- SiO2-LAU at T = 216 K and p = 3 bar, 10% Kr, balance Ar: PBE-D4 selectivity α 74.9